Crystal; Symmetry; Case; Theory; Remark; Result
InNa3Cl6; R-3; Te replacing Cl (TeCl), 1 in every 18 substituted; rMS-RPBEl; doubtful: it includes the strain energy of another functional's geometry; ΔE_sub 2.8 eV
ordered RhNiAs0.5P0.5; P4mm; Co replacing As (CoAs), 1 in every 4 substituted; MS1; -; "density of states within about 0.4 eV of the Fermi energy 0.508 states/eV per atom; spin polarisation near the Fermi level -25.31 %; total spin magnetic moment of the cell 4.236 Bohr magnetons; maximum atom-resolved spin moment 2.333 Bohr magnetons"
Hf2CSe; P63/mmc; (11-20)-oriented surface, 6.8-Å-thick slab; r²SCAN; -; density of states within about 0.2 eV of the Fermi energy 0.572 states/eV per atom
Ti4VO8; C2/m; neutral Ti vacancy (site 3 of 3), 26-atom cell, from the pure elements; GGA-PBEsol; doubtful; energy of formation 3.4 eV
Ta2NiSe6; -; Br replacing Se (BrSe) (site 2 of 3) in a sheet, 1 in every 18 substituted; GGA-PBEsol; -; density of states within about 0.4 eV of the Fermi energy 0.244 states/eV per atom
Ga4Te2SeS; -; neutral Ga vacancy (site 6 of 8) in a sheet, 32-atom cell; r²SCAN+D3(BJ); doubtful; workfunction 5.3 eV
Al3CoLa3Si2; P-62m; -; GGA-PBEsol; without LO-TO splitting; top zone-centre optical mode 304 cm^-1
ZrCo2Ge2; I4/mmm; (100)-oriented surface, 5.7-Å-thick slab; r²SCAN; -; "mean distance to the closest neighbouring atom 2.372 Å; film thickness (nucleus to nucleus) 4.196 Å; minimum interatomic distance 2.212 Å"
Ga4CoRuSc3; P-6; -; GGA-PBEsol; -; volume per atom 16 Å³/atom
Bi3Pt4SbSe4; Cm; -; PET-MAD-S 1.6 (machine-learned potential); -; formation enthalpy -0.4 eV atom⁻¹
RuNbP; Pnma; (001)-oriented surface, 14.3-Å-thick slab; r²SCAN; -; "mean distance to the closest neighbouring atom 2.434 Å; film thickness (nucleus to nucleus) 12.89 Å; minimum interatomic distance 2.306 Å"
NbCo2; Fd-3m; Mn substituting for Nb, 1 in 8; AM05; -; "density of states within about 0.4 eV of the Fermi energy 1.476 states/eV per atom; spin polarisation near the Fermi level -10.26 %; total spin magnetic moment of the cell 8.698 Bohr magnetons; maximum atom-resolved spin moment 3.009 Bohr magnetons"
In3Al3P2As4; C222; S substituting for As, 25% S; HSE; -; "calculated largest energy gap near the Fermi level 1.602 eV; calculated HOMO-LUMO gap 0.000 eV"
HgMnK2Cl6; P-1; (110)-oriented surface, 3.6-Å-thick slab; r²SCAN+rVV10; not the ground state; E_vac − E_CBM 3.4 eV
GaNiZr4; I422; -; MACE-MPA-0 (machine-learned potential); -; formation enthalpy -0.4 eV atom⁻¹
Pb6Se5Te; C2/m; -; revTPSS; doubtful; electron effective mass 0.13 m0
CaZn3Ga; I4mm; -; GGA-PBEsol; -; frequency of the lowest Γ-point optical mode (negative values denote imaginary frequencies) 65.21 cm^-1
tetragonal antiperovskite Li2HOCl; -; two-dimensional crystal, 1 layer thick; r²SCAN+D3(BJ); -; energy of cleavage 0.8 J/m^2
U2PN2; P-3m1; As replacing P (AsP), 1 in every 6 substituted; HSE; doubtful: it includes the strain energy of another functional's geometry; ΔE_sub -0.1 eV
AlCoLa2O6; R-3; (11-20)-oriented surface, 8.0-Å-thick slab; EV93; -; E_vac − E_CBM 4.0 eV
Y3IrNi2Al3; P-62m; (10-10) surface, 12.1 Å film; HSE; -; density of states within about 0.2 eV of the Fermi energy 0.615 states/eV per atom
inverse Heusler Fe2CoSi; F-43m; (110) surface, 7.8 Å film; BEEF-vdW; -; magnetic moment per atom 1.4 Bohr magnetons per atom
InGa6P3As4; R3m; neutral P-on-Ga antisite (site 4 of 6), 42-atom cell, from the pure elements; GGA-PBEsol; doubtful: it relaxed to a cell whose proportions differ from the given one's by over 8%; energy of formation 2.4 eV
NbYAsO; P4/nmm; -; GGA-PBEsol; -; density of states within about 0.4 eV of the Fermi energy 0.409 states/eV per atom
Fe2CoPtB2; Fmm2; (110) surface, 5.5 Å film; HISS; doubtful: the run may have ended in a false, metastable or unconverged electronic or spin state; workfunction 4.3 eV
LaCu2GaSn; P4/nmm; -; HISS; doubtful; density of states within about 0.2 eV of the Fermi energy 0.357 states/eV per atom
AgBa2; Pnma; (010)-oriented surface, 7.1-Å-thick slab; GGA-PBEsol; -; density of states within about 0.2 eV of the Fermi energy 1.164 states/eV per atom
ordered In0.6Ga0.4As0.8Sb0.2; Cm; (010)-oriented surface, 4.2-Å-thick slab; HSE; -; "mean distance to the closest neighbouring atom 2.494 Å; film thickness (nucleus to nucleus) 3.331 Å; minimum interatomic distance 2.402 Å"
Ni2GeO4; Fd-3m; Cr substituting for Ni, 1 in 8; GGA-PBEsol; -; "total spin magnetic moment of the cell 16 Bohr magnetons; maximum atom-resolved spin moment 2.468 Bohr magnetons"
thortveitite (Sc2Si2O7); C2/m; Pb substituting for Sc, 1 in 6; SevenNet-0 (machine-learned potential); -; ΔE_sub 6.8 eV
PbFCl-type EuOCl; P4/nmm; neutral vacancy on the Eu sublattice (VEu), 24-atom supercell; GGA-PBEsol; -; "density of states within about 0.4 eV of the Fermi energy 1.478 states/eV per atom; spin polarisation near the Fermi level 98.95 %; total spin magnetic moment of the cell 39 Bohr magnetons; maximum atom-resolved spin moment 6.033 Bohr magnetons"
PdFeSb4; P21/c; (001)-oriented surface, 12.8-Å-thick slab; r²SCAN; -; surface energy per unit area 0.5 J/m^2